Simulation summary

TaNiAl6 in C2 by HSE06 hybrid DFT -> formation energy -0.3 eV per atom
CaPd2GeSi in I4mm, (100) surface, 4.2 Å film by r2SCAN meta-GGA (remark: doubtful) -> DOS near EF (about ±0.2 eV) 0.581 states/eV per atom
FrY2F7 in Cmmm, neutral point defect Fr_{i}, cell size N_atoms = 30 by DFT (PBEsol) -> calculated maximum gap around the Fermi energy 6.423 eV, calculated electronic gap between occupied and empty levels 0.000 eV
BaZnP in C2/m, (110) surface, 11.7 Å film by BEEF-vdW -> calculated min. direct gap 0.558 eV
Ag2SeO4 in Fddd, (001) surface, 15.7 Å film by r²SCAN+D3(BJ) -> ionization potential (IP) 6.4 eV
AgAlS2O8 in C2/m by DFT (PBEsol) -> me* 0.59 mₑ
MgScNi(1 1 0) slab in P4/mmm, slab thickness = 4.5 Å by DFT-LDA (remark: doubtful: it includes the strain energy of another functional's geometry) -> surface energy σ 1.3 J m-2
Ru3RhAl4 in P4/mmm by SOGGA -> DOS near EF (about ±0.2 eV) 0.612 states/eV per atom